DFT results

Calculations on ZnMn3C (Pm-3m, no. 221) with GGA-PBEsol yield a net magnetization of 1.11 μB/atom. Experiment gives it a saturation moment per atom of 0.942 μB (cubic perovskite, ferromagnetic cubic phase, extrapolated from 231 K).